Calculated properties

DFT (r2SCAN) run on Si₃Ge:Zn (P-4m2, [Zn] = 7.5×10²⁰ cm⁻³, 2.08% of Si sites), ordered alloy host, neutral dopants in a periodic supercell, site with 2 Si and 2 Ge neighbors, lattice fixed at undoped r2SCAN values, C_2v site, without spin-orbit coupling (remark: the same calculation in HSE06 missed its lab check; another form is close in energy, and other methods may prefer it) finished: calculated energy gap change of the dopant-free host with an equal number of holes in a homogeneous neutralizing background = 0.031 eV, hole effective mass from the plasma frequency (undoped host in jellium, same p) = 0.376 mₑ, unscreened Drude plasma frequency of the pure host with equivalent jellium-compensated hole doping = 2.35 eV
LAK on r2SCAN geometries run on InAlP₂:Zn (P-4m2, [Zn] = 3.4×10²⁰ cm⁻³, 3.12% of Al sites), non-SOC calculation, ordered alloy host at its undoped r2SCAN lattice constants, periodic neutral impurity array (remark: the same calculation in HSE06 missed its lab check) finished: calculated energy gap change of the dopant-free host with an equal number of holes in a homogeneous neutralizing background = 0.013 eV, hole effective mass from the plasma frequency (undoped host in jellium, same p) = 0.637 mₑ, unscreened Drude plasma frequency of the pure host with equivalent jellium-compensated hole doping = 0.858 eV